BaCuCoF₆(100) (C2), 11.2 Å slab by DFT-HSE06 → largest local spin magnetic moment μ_spin 2.762 μB
Rb₂NiBr₅(100) (I4mm), 14.9 Å slab by DFT-r2SCAN → largest local spin magnetic moment μ_spin 0.940 μB
Ba2ScFeO6 (Fm-3m) by N12 (remark: not the ground state) → largest local spin magnetic moment μ_spin 2.083 μB
Ba2V3O9 (P21) by DFT-r2SCAN (remark: doubtful: differences from other cells or methods may come from unequal k-meshes, smearings or other settings) → largest local spin magnetic moment μ_spin 0.769 μB
Ag₂MnSnS₄ (I4̄2m) by r2SCAN+rVV10 → largest local spin magnetic moment μ_spin 4.323 μB
VBiO₃(100) (Pnma), 5.6 Å slab by r2SCAN+rVV10 → largest local spin magnetic moment μ_spin 1.168 μB
SrCeI₄ (C2/c) by HISS → largest local spin magnetic moment μ_spin 1.133 μB
WMo₂Cr (F4̄3m) by DFT (LDA) (remark: doubtful) → largest local spin magnetic moment μ_spin 0.202 μB
glaserite-type Rb₃NaRu₂O₈ by DFT-r2SCAN → largest local spin magnetic moment μ_spin 1.103 μB
HfCoNiGa (F-43m), (110) surface, 4.2 Å film by DFT-PBEsol → largest local spin magnetic moment μ_spin 0.000 μB
UGa3 (Pm-3m), Cd substituting for Ga, 1 in 24 by HSE12s (remark: doubtful: the result may have an error that comes from the set-up or the analysis) → largest local spin magnetic moment μ_spin 2.352 μB
trirutile Ta₂VO₆ by Hartree-Fock (remark: not the ground state) → largest local spin magnetic moment μ_spin 2.523 μB
Ag₂Cr₂SnS₆(110) (C2/m), 10.3 Å slab by DFT-r2SCAN → largest local spin magnetic moment μ_spin 3.014 μB
BaV2CoO8 (P-3), (10-10) surface, 4.5 Å film by DFT-r2SCAN → largest local spin magnetic moment μ_spin 0.911 μB
Mg₁₄CoGe₁₃O₄₂ (R3) by SCAN+rVV10 → largest local spin magnetic moment μ_spin 3.237 μB
InMnI3, (110) film, about 8 Å thick (on the ordered crystal's own axes), with Br for the outermost I by HSE12 (remark: doubtful: the result may have an error that comes from the set-up or the analysis) → largest local spin magnetic moment μ_spin 4.482 μB